Computed values

crystal  system  theory  remark  result
gaseous ZrF2Cl2  name: dichlorodifluorozirconium  binary-encounter-Bethe (BEB) theory on G0W0 levels//ωB97X-D3(BJ)  not checked against measurements  kiz (Maxwellian, Te = 2 eV) 1.3e-16 m³/s; kiz (Maxwellian, Te = 3 eV) 1.5e-15 m³/s; kiz (Maxwellian, Te = 5 eV) 1.2e-14 m³/s; kiz (Maxwellian, Te = 10 eV) 7.5e-14 m³/s
AlH(CH3)2Cl(a) → AlH(CH3)2(a) + Cl(a) on the Al-terminated (100) face of NiAl  -  optB88-vdW//rev-vdW-DF2  the same calculation in rev-vdW-DF2 missed its lab check; a bond is so stretched that an adsorbate may be little more than its pieces  activation energy from the adsorbed reactant 0.21 eV